[r²SCAN+rVV10] bare (0001) face of ruthenium, reaction MeSO3H → CH3O3S* + H* (by C-H scission; MeSO3H = methanesulfonic acid), in-plane cell area 1.01 nm²: atoms-in-molecules (AIM) charge of the reacting Ru atom at the transition state = -0.02 e, atoms-in-molecules (AIM) charge of the reacting C atom at the transition state = -0.28 e, atoms-in-molecules (AIM) charge of the reacting H atom at the transition state = 0.06 e